First-principles data

Al1 N1, complex of a B atom occupying an Al lattice site and H at an interstitial site, charge +1, Cs symmetry, local vibrational mode: the highest of 3, mainly a stretch of N-H; DFT (r2SCAN); anharmonic fundamental wavenumber (along this mode alone) 3391 cm-1; anharmonic first-overtone wavenumber 6649 cm-1; anharmonic fundamental wavenumber (with D in place of H) 2495 cm-1; anharmonic H/D wavenumber ratio 1.359; anharmonic change of the wavenumber (from the harmonic one) -3.9 %
beta-Si3N4 [#176], complex of a vacant N site and H at an interstitial site, charge -2, Cs symmetry, local vibrational mode: the only one, mainly a stretch of Si-H; DFT (r2SCAN); anharmonic fundamental wavenumber (along this mode alone) 1819 cm-1; anharmonic first-overtone wavenumber 3576 cm-1; anharmonic fundamental wavenumber (with D in place of H) 1318 cm-1; anharmonic H/D wavenumber ratio 1.380; anharmonic change of the wavenumber (from the harmonic one) -3.5 %
Hf1 O4 Zr1 [#7], complex of an Al atom occupying a Hf lattice site and H at an interstitial site, polar orthorhombic phase, Hf and Zr in alternate (001) planes, charge 0, C1 symmetry, local vibrational mode: the highest of 2, mainly a stretch of O-H; DFT (r2SCAN) (remark: the neighbours' giving way would lower it by roughly 2%); anharmonic fundamental wavenumber (along this mode alone) 3277 cm-1; anharmonic first-overtone wavenumber 6331 cm-1; anharmonic fundamental wavenumber (with D in place of H) 2426 cm-1; anharmonic H/D wavenumber ratio 1.351; anharmonic change of the wavenumber (from the harmonic one) -6.0 %
diamond cubic Si [Fd-3m], interstitial Fe next to interstitial H, charge +1, Cs symmetry, local vibrational mode: the highest of 2, mainly a stretch of Si-H; DFT (r2SCAN) (remark: the neighbours' giving way would lower it by roughly 3%); anharmonic fundamental wavenumber (along this mode alone) 1323 cm-1; anharmonic first-overtone wavenumber 2569 cm-1; anharmonic fundamental wavenumber (with D in place of H) 963 cm-1; anharmonic H/D wavenumber ratio 1.374; anharmonic change of the wavenumber (from the harmonic one) -5.5 %